Q: What does HSE06 give for MgGe4V8O16F8 (P1)?
A: The calculated band gap Eg is 1.61 eV.

Q: What does HSE06 give for Ba9Nb2OCN10 (P-1)?
A: The calculated band gap Eg is 2.75 eV.

Q: What does r2SCAN give for Zr2FeZn3 (R-3m)?
A: The calculated band gap Eg is 0.00 eV.

Task: estimate the HSE06 result for BiAcCaTe (R3m).
Answer: calculated band gap Eg 0.80 eV

Q: What does r2SCAN give for Au4Pd4Mn (I4/mmm)?
A: The calculated band gap Eg is 0.00 eV.

Task: estimate the HSE06 result for NbLaN2 (Pnma).
Answer: calculated band gap Eg 0.00 eV

Task: estimate the r2SCAN result for TaMo7 (Pmmm).
Answer: calculated band gap Eg 0.00 eV

Task: estimate the HSE06 result for Na2LaBiSe4 (P2/m).
Answer: calculated band gap Eg 2.13 eV

Q: What does HSE06 give for RbKUCl6 (P-31c)?
A: The calculated band gap Eg is 3.33 eV.

Task: estimate the HSE06 result for RbPbYCl6 (P-31c).
Answer: calculated band gap Eg 5.59 eV

Task: estimate the r2SCAN result for Sr2Ca3Pt4 (P21/c).
Answer: calculated band gap Eg 0.00 eV

Task: estimate the HSE06 result for Bi2AcNa3S6 (C2/m).
Answer: calculated band gap Eg 3.05 eV

Task: estimate the HSE06 result for tin monophosphide (P4/mmm).
Answer: calculated band gap Eg 0.00 eV

Q: What does HSE06 give for ScTa2P6O21 (P21/c)?
A: The calculated band gap Eg is 0.00 eV.

Q: What does r²SCAN+U give for ferrosoferric oxide (Cmcm)?
A: The calculated band gap Eg is 1.12 eV.

Q: What does HSE06 give for Cd2GeSiP4 (I-4)?
A: The calculated band gap Eg is 2.08 eV.